DFT results

We ran r2SCAN+U on the (001) surface of SrCaNi(PO4)2 (P-1) (ending in Ni over O, from the bulk band edges) and found that its E_vac − E_CBM is 2.32 eV.
We ran r2SCAN+rVV10 on the (10-1) surface plane of monoclinic C10H14N2O8P2Zn2 (#14) (terminated by H over O (out of HO2), 2 H, a half-occupied layer of H and HO2, from the bulk band edges) and found that its E_vac − E_CBM is 3.42 eV.
We ran r2SCAN on the (102) surface of Pb2As3O6Br (P21/m) (ending in Pb over O, from the bulk band edges) and found that its E_vac − E_CBM is 1.97 eV.
When the (100) surface plane of orthorhombic SrMgGe (#62) (terminated by Sr over Mg, from the bulk band edges) is calculated with HSE06, the E_vac − E_CBM is 1.53 eV.
When the (001) surface plane of monoclinic Sr3MoO6 (#14) (terminated by O over 2 Sr, from the bulk band edges) is calculated with HSE06, the E_vac − E_CBM is 1.71 eV.
We ran r2SCAN+rVV10 on the (103) surface of Ag2HgSiSe4 (I-42m) (ending in Ag over Se, from the bulk band edges) and found that its E_vac − E_CBM is 5.22 eV.
When the (10-17) surface plane of rhombohedral LaAgTeS (#166) (terminated by S over Te, from the bulk band edges) is calculated with r2SCAN+rVV10, the E_vac − E_CBM is 3.50 eV.
We ran r2SCAN+U on the (001) surface plane of orthorhombic Cs2KTiF6 (#71) (terminated by F over 2 Cs, from the bulk band edges) and found that its E_vac − E_CBM is 0.67 eV.
When the (100) surface plane of tetragonal Sr2SiO3Cl2 (#87) (terminated by a half-occupied layer of Sr4O4Cl2 over Si, from the bulk band edges) is calculated with HSE06, the E_vac − E_CBM is -0.06 eV.
We ran r2SCAN+rVV10 on the (001) surface plane of monoclinic Na(CH4ON2)Cl·H2O (#5) (terminated by H over O, from the bulk band edges) and found that its E_vac − E_CBM is 0.69 eV.
When the (10-11) surface plane of 6H-perovskite Ba3NiRu2O9 (terminated by a half-occupied layer of Ni over Ba2O6, from the bulk band edges) is calculated with r2SCAN+U, the E_vac − E_CBM is 3.31 eV.
We ran r2SCAN on the (010) surface of K2BeF4 (Pnma) (ending in F over K2BeF2, from the bulk band edges) and found that its E_vac − E_CBM is 0.24 eV.
We ran HSE06 on the (111) surface plane of monoclinic Ba2Cd2Sb3 (#12) (terminated by Ba over Cd, from the bulk band edges) and found that its E_vac − E_CBM is 2.61 eV.
When the (101) surface plane of tetragonal ZrP2S8 (#118) (terminated by a half-occupied layer of S over P, from the bulk band edges) is calculated with HSE06, the E_vac − E_CBM is 4.39 eV.
When the (101) surface of Cs3CdCl5 (I4/mcm) (ending in half a plane of Cl over Cs, from the bulk band edges) is calculated with r2SCAN+rVV10, the E_vac − E_CBM is 2.57 eV.
We ran HSE06 on the (100) surface plane of monoclinic C2H8Cl2CuN4 (#15) (terminated by H over H, C, H, H and H, from the bulk band edges) and found that its E_vac − E_CBM is 3.11 eV.